First-principles data

Crystal; System; Functional; Remark; Reduction of the lattice thermal conductivity at 300 K [%]; Added thermal resistivity at 300 K [m K/kW]
3C-SiC; Pt incorporated on the C sublattice, 1 × 10²⁰ cm⁻³ defects in the +1 charge state, 1 unpaired electron each, excluding scattering by free carriers; HSE06 (partly with r²SCAN force constants) + T-matrix and Boltzmann transport; "the same calculation in r2SCAN missed its lab check on dopants that give free carriers; the defect's scattering is probably a little low; leaves out scattering by the defect's spin or reorientation; from a small supercell, whose images affect the defect strongly"; 71; 4.6